| Compound | Space group | Case | Method | Surface energy [J/m2] |
|---|---|---|---|---|
| V<sub>5</sub>Si<sub>4</sub> | Pnma | (100)-oriented surface | r²SCAN | 2.13 |
| WNbSeS<sub>3</sub> | Pm | (001)-oriented surface | r2SCAN+D4 | 0.17 |